Simulation summary

Within HSE06, a neutral Mg vacancy in CsRbMgSn (Amm2) (32-atom cell) is found to have a calculated width of the largest electronic gap close to E_F of 0.350 eV, a calculated gap between the highest occupied and lowest unoccupied levels of 0.350 eV, a net spin magnetic moment per cell of 2 μ_B and a largest atomic spin magnetic moment of 0.307 μ_B.